Computed values

1. melt-quenched amorphous InGaZnO₄ (quench rate 270 K/ps), O atom (neighbours Zn at 1.93 Å (which has 4 O), Zn at 1.94 Å (3 O), Zn at 1.98 Å (4 O), In at 2.34 Å (6 O)), undefected host, quenched structure no. 6, broadening width 1 eV, energies corrected to reproduce the experimental peak in ZnO: LAK with a full core hole on r2SCAN geometries (remark: such values missed their lab check; a learned potential made the glass) leading-edge position of the O K-edge XAS at σ_abs = 0.25 Mb 531.84 eV, E_centroid (O K-edge XAS, 528–548 eV) 538.58 eV, O K-edge XAS peak position (1st of 5 peaks) 534.7 eV, E_peak (O K-edge XAS, 2nd of 5 peaks) 536.8 eV, energy of the 3rd of 5 absorption maxima at the oxygen K edge 541.0 eV, X-ray absorption peak energy E_p (O K edge, 4th of 5 peaks) 542.8 eV
2. F diffusion along the Σ7 (321)[-111] symmetric tilt grain boundary in fcc Rh: RPBE (remark: the same calculation in r2SCAN missed its lab check) E_m of the substitutional F–Rh vacancy pair along [1̄11] 1.32 eV, E_m of the substitutional F–Rh vacancy pair along [14̄5] 1.40 eV, activation energy for migration of interstitial F along [1̄11] 0.52 eV, activation energy for migration of interstitial F along [14̄5] 1.08 eV
3. abstraction reaction of Al(CH₃CH(CH₃)O)(CH₃)₂ with CF₃ in the gas phase, yielding Al(CH₃C(CH₃)O)(CH₃)₂ and CHF₃: CCSD(T)//ωB97X-D3(BJ) molar reaction enthalpy Δ_rH at T = 298 K -56.3 kJ/mol
4. thermal ALD of Al3Ti on Al-terminated Al3Ti(110) from Ti(N(CH3)2)2Cl2, then Al(CH3CH(CH2)CH3)3, doses: 10 Pa for 2 s then 100 Pa for 10 s, with 5 s purges: a mean-field microkinetic model on RPBE//rev-vdW-DF2 (worse than guessing on published processes) (remark: this model missed its lab check; growth from the precursor alone may be false; the model has no sink for the precursor's carbon, so any that stays limits growth; saturation is unsure, as dense layers rebuild the surface; no growth of Al3Ti; that may be false, as this functional puts deposition too far uphill) net growth per cycle (GPC) of Al at 400 °C 0.00 atoms/nm², net growth per cycle (GPC) of Ti at 400 °C 0.00 atoms/nm²
5. monoclinic zirconium oxide (P2₁/c, No. 14), Au atom occupying a Zr lattice site (AuZr), charge 0, spin 1/2, about C1 symmetry, nucleus: Zr with 7 O at 2.06 to 2.25 Å, 4.77 Å from the atom with the most spin: r2SCAN on HSE06 geometries (remark: this charge is never the stable one; the isotropic part lacks core polarization; in a test radical the isotropic part was over 25% off the all-electron value) anisotropic component (A∥ − A_iso)/2 of the ⁹¹Zr hyperfine tensor -0.58 MHz
6. Ag adatom defect on a suspended 1T-HfS₂ monolayer: hybrid DFT (HSE06) stable defect charge q (E_F = midgap) 1 e, highest thermodynamically stable charge state 1 e, lowest thermodynamically stable charge state 0.00 e
7. amorphous multicomponent oxide with In, Ga and Zn cations in a mole ratio of 1:4:1, O atom (neighbours Ga at 1.90 Å (which has 4 O), Ga at 1.93 Å (5 O), Ga at 2.01 Å (5 O), Zn at 2.05 Å (4 O); 2.34 Å from the defect) at an O vacancy (charge 0; the missing O was bonded to 1 In, 1 Ga and 2 Zn; nearest metals Zn at 1.7 Å, In at 1.7 Å, Zn at 1.8 Å, Ga at 2.4 Å and Ga at 3.6 Å): LAK on r2SCAN geometries (remark: such values missed their lab check; a learned potential made the glass) ¹⁷O quadrupolar coupling constant C_Q 0.85 MHz, quadrupole asymmetry parameter η 0.63
8. Si₂N₂O (disilicon dinitride oxide), struck Si lattice atom, sinoite-type, a > b > c, 3 N + 1 O coordinated site, 200 atoms, T = 0 K, recoil ~3° off a bond line and tilted toward that bonded atom, 3° off the closest bond, 97° to the c axis, passing 0.1 Å from the O atom 1.6 Å ahead: r2SCAN molecular dynamics max. PKA displacement (E_PKA = 32.6 eV) 1.00 Å, max. PKA displacement (E_PKA = 35.7 eV) 1.07 Å